Computed values

Within r2SCAN+D3(BJ)-ATM, high-pressure rhombohedral KO3Cl is found to have a me* of 1.05 m_0.

orthorhombic ordered In0.5Ga0.5S (No. 31) was studied in GGA-PBE, where its me* equals 0.30 m_0.

Within GGA-PBEsol, CaMgSiCO6 (R3) is found to have a me* of 0.75 m_0.

Within PBE+D3(BJ), monoclinic ordered In0.5Ga0.5Se (No. 6) is found to have a me* of 0.09 m_0.

Within GLLB-SC, a sheet of SnPtSe4 is found to have a me* of 0.48 m_0.

Within DFT-LDA, monoclinic Au4O3S3 (No. 5) (remark: doubtful: the gap is so narrow that the bands may be inverted) is found to have a me* of 0.52 m_0.

Cu3BrI2 (Imm2) was studied in PW91, where its me* equals 0.12 m_0.

monoclinic GaScO3 (No. 12) was studied in DFT-LDA, where its me* equals 0.42 m_0.

rhombohedral ordered Ga0.6Al0.4P0.6As0.4 (No. 160) was studied in GGA-PBE (remark: doubtful), where its me* equals 0.38 m_0.

hexagonal ordered AlSe0.5S0.5 (No. 186) was studied in PBE+D3(BJ), where its me* equals 0.49 m_0.

Within r2SCAN meta-GGA, Li4SeS3 (P3m1) is found to have a me* of 0.49 m_0.

Within revTPSS, monoclinic Al2InAsSb2 (No. 8) is found to have a me* of 0.08 m_0.